Simulation summary

Crystal  Space group  Functional  Remark  Energy difference ΔE with respect to the P4/mmm arrangement having 22% dissimilar-atom pairs [meV atom⁻¹]
NiPd  P4mm  SCAN  doubtful: it includes the strain energy of another functional's geometry  -21.32